First-principles data

Crystal, Space group, Case, Method, Remark, Result, experiment
Ba2ZrTiS6, P-3m1, -2.4% biaxial strain in the (11-20) plane, PBE0, -, theoretical smallest valence-to-conduction band gap at the same k-point 0.872 eV, -
CoZnOS, No. 156, -2.4% isotropic strain within the (0001) plane, PBE, -, D(E) averaged from about 0.2 eV below to about 0.2 eV above EF 0.378 states/eV per atom; average band velocity magnitude at EF 2.004 10⁵ m/s; spin polarization around the Fermi energy -67.36 %; maximum local spin moment 2.505 Bohr magnetons, -
Si₃Sn, No. 225, -, PBEsol, -, D(E) averaged from about 0.2 eV below to about 0.2 eV above EF 0.527 states/eV per atom; average band velocity magnitude at EF 12.91 10⁵ m/s, -
ZnGeO2, Cmc21, -, MACE-MPA-0 (machine-learned potential), without LO-TO splitting, highest phonon wavenumber at q = 0 (without LO–TO splitting) 521 cm^-1, -
InBAl₂As₄, No. 6, -, PBEsol+SOC, -, theoretical smallest valence-to-conduction band gap at the same k-point 0.475 eV, -
HgSbNI2, Amm2, -, PBE0@PBE, -, theoretical band gap 2.78 eV, -
Ga₂AlAs₃, No. 156, -1.6% isotropic strain within the (101̄0) plane, PET-OMAD-S (machine-learned potential), without LO-TO splitting, highest phonon wavenumber at q = 0 (without LO–TO splitting) 368 cm^-1, -
Nb₃ZrO₈, No. 121, -0.75% isotropic strain within the (110) plane, MACE-MPA-0 (machine-learned potential), -, strain energy -3.371 meV atom⁻¹; average in-plane stress (tensile positive) 1.178 GPa, -
Fe3C, Pnma, -, r²SCAN, -, D(E) averaged from about 0.4 eV below to about 0.4 eV above EF 0.579 states/eV per atom; spin polarization around the Fermi energy -40.11 %; maximum local spin moment 2.306 Bohr magnetons, -
TeSe₃, No. 123, +0.8% axial strain in the [001] direction, r²SCAN, -, mean transverse strain ε_trans -0.238 %, -
CrVSe₂Te₂, No. 187, -3% isotropic strain within the (0001) plane, rev-vdW-DF2, -, D(E) averaged from about 0.2 eV below to about 0.2 eV above EF 0.525 states/eV per atom; spin polarization around the Fermi energy -19.48 %; maximum local spin moment 0.655 Bohr magnetons; strain energy 15.65 meV atom⁻¹; average in-plane stress (tensile positive) -4.033 GPa, -
GeSi2, C2/c, "-3.6% biaxial strain in the (001) plane, other dimensions held", PET-OMAD-S (machine-learned potential), -, strain energy 36.84 meV atom⁻¹; average in-plane stress (tensile positive) -8.516 GPa, -
Be₃InPAs₂, No. 187, -, PET-OMat-S (machine-learned potential), -, V/N 17.2 Å³/atom, -
Pd2Au, Immm, +6.75% shear strain between [100] and [010], r²SCAN, -, D(E) averaged from about 0.2 eV below to about 0.2 eV above EF 1.206 states/eV per atom; strain energy 15.71 meV atom⁻¹; tangential stress 4.658 GPa, -
Fe₂Ge₂O₇, No. 12, -, PBE+U, -, V/N 12.0 Å³/atom, -
TiSn2S3Se3, -, sheet, r²SCAN, -, enthalpy of formation -0.70 eV/atom, -
WSiGe, P3212, "+1.5% uniaxial strain along [0001], other dimensions held", MACE-MPA-0 (machine-learned potential), without LO-TO splitting, highest phonon wavenumber at q = 0 (without LO–TO splitting) 309 cm^-1, -
InGa₃O₆, No. 8, P = 6 GPa, PBEsol, doubtful, reciprocal of the direction-averaged inverse hole effective mass 0.854 m₀, -
TiNbSi2, Immm, "-3.6% uniaxial strain along [010], other dimensions held", PBEsol, -, theoretical band gap 0.00 eV, -
BaMg4, I4/mmm, -, PBE, -, enthalpy of formation -0.05 eV/atom, -
IrCo₃Si₄, No. 6, -, PBEsol, -, V/N 12.0 Å³/atom, -
CoAlO₃, No. 148, P = 9 GPa, PBEsol, -, lowest zone-centre optic mode frequency (negative when imaginary) 317.8 cm^-1, -
CdZnS₂, No. 115, -, PBEsol, -, lowest zone-centre optic mode frequency (negative when imaginary) 68.20 cm^-1, -
InGaO₃, No. 8, +1% axial strain in the [001] direction, LDA, -, theoretical band gap 1.19 eV, "unstrained InGaO3 (β-Ga2O3 type, C2/m): band gap 3.3 eV (approximate)"